Computed values

compound; symmetry; case; functional; remark; result
HfTiPt2Se8; C2, No. 5; nanosheet, thickness 1 layer; rVV10; doubtful: the result may have an error that comes from the set-up or the analysis; ionization potential 5.52 eV
Pd3Se2; R3; S substituting for Se, 1 in 14; HSE06; -; substitution energy 0.28 eV
ordered BeSe0.25Te0.75; P-4m2, No. 115; S-for-Te substitution (site 1 of 2), 1 in every 24 substituted; r²SCAN+rVV10; doubtful: it includes the strain energy of another functional's geometry; substitution energy -1.22 eV
V2PtSi2; P4/mbm; -; HSE06; -; calculated energy band gap 0.00 eV
TiVGe; P4/nmm; (001) surface, 21.0 Å film; BLYP; -; electron work function 2.95 eV
La4Zn4Si3Ge; C2, No. 5; -; PBEsol; -; "mean bond length at the Si site for 3-fold coordination 2.414 Å; mean bond length at the Ge site for 3-fold coordination 2.461 Å"
WIr; -; (110) surface slab, with a thickness of about 8 Å; HSE06; -; electron work function 4.50 eV
Sc3O; P6_3/mcm, No. 193; neutral C at an interstitial site, Sc-rich limit, 24-atom supercell; HSE06; doubtful: it includes the strain energy of another functional's geometry; formation energy E_f -1.37 eV
TiTaAl; P63/mmc; -; PET-OMat-S (machine-learned potential); -; "GH 72.34 GPa; E_VRH 185.2 GPa; elastic constant C11 245.3 GPa; elastic constant C12 111.0 GPa; elastic constant C13 63.19 GPa; elastic constant C33 296.1 GPa"
Pb4Si4Ge3C5; Imm2; -; SCAN; -; DOS within ~0.4 eV of EF 0.222 states/eV per atom
WPt5Zn4; P4/mmm, No. 123; -; PBEsol; -; "DOS within ~0.2 eV of EF 0.331 states/eV per atom; GH 89.15 GPa; E_VRH 235.2 GPa; elastic constant C11 394.7 GPa; elastic constant C12 99.41 GPa; elastic constant C13 173.0 GPa"
Cd5SSe3Te; R3m, No. 160; -; Stillinger-Weber (force field); without LO-TO splitting; maximum zone-center phonon frequency (no LO-TO splitting) 352 cm-1
BiSb3Se4Te2; -; As-for-Te substitution (next to 1 Bi and 5 Sb) in a sheet, 1 in every 4 substituted; HSE06; doubtful; "net spin magnetisation per cell 0.500 μB; highest spin magnetic moment among all atomic sites 0.079 μB"
K2MgCoH6; P-3m1, No. 164; (11-20) facet, film thickness 5.7 Å; r2SCAN; -; γ_surf 0.29 J m⁻²
Pt3NiO8; R-3m, No. 166; nanosheet, thickness 1 layer; HISS; -; EA 6.51 eV
Cs2NaFeCl6 double perovskite; Fm-3m; (110) surface, 14.5 Å film; mBEEF; doubtful: it includes the strain energy of another functional's geometry; γ_surf 0.24 J m⁻²